Zn1 Zr3 (P4/mmm, tetragonal), spin-orbit: if heavy
functional: anisotropic Eliashberg theory in r²SCAN
r2SCAN superconducting critical temperature from the anisotropic Eliashberg equations with any spin–orbit coupling (SOC) correction applied: 4.4 K

defect chalcopyrite ZnGa2Te4
functional: r²SCAN+rVV10
V/N: 30.1 Å³/atom